crystal	space group	case	method	remark	work function Φ [eV]
PtPdGe	P4/nmm	(100) surface plane, 5.7 Å thick film	r²SCAN	-	4.84
Ga3Pt3Mg	R-3	(10-11) surface plane, 11.0 Å thick film	GGA-PBEsol	-	4.64
Nb2Ti4CN5	C2/m	(100) surface plane, 13.6 Å thick film	HSE06	-	3.13
ordered Mg2PtIn0.5Al0.5	P-6m2	(11-20) surface plane, 4.5 Å thick film	GGA-PBEsol	-	3.87
Ta2BSe2	R-3m	free-standing 2D crystal, 3 layers thick	rev-vdW-DF2	-	5.32
AlIrNbLi	F-43m	(110) surface plane, 6.5 Å thick film	HISS	doubtful	3.67
PuTe2	P4/nmm	(001) surface plane, 8.7 Å thick film	GGA-PBEsol	-	4.66
Ag2BaBSe4	I-42m	(100) surface plane, 10.2 Å thick film	GGA-PBEsol	-	5.08
ZrZn3	P63/mmc	(0001) surface, 4.3 Å film	LDA	-	4.59
InZnAgTi	P4mm	(110) surface plane, 6.3 Å thick film	GGA-PBEsol	-	4.26
Cd2Cu9Ca	-	(100) surface slab, ≈8-Å-thick layer	N12-SX	-	4.14
VMoSe4	Pm	free-standing 2D crystal, 2 layers thick	TM	-	5.50
Mg2Co3Ga	P63/mmc	(10-10) surface, 8.4 Å film	GGA-PBEsol	-	3.87
Ga2RuCa	R-3m	(11-20) surface plane, 10.5 Å thick film	GGA-PBEsol	-	4.00
Sc4Te4Se	C2/m	(110) surface, 15.1 Å film	HISS	-	3.63
Sc5Pd4Al	-	(101) film, about 10 Å thick ({510} on the underlying cubic axes)	r2SCAN-L	-	3.72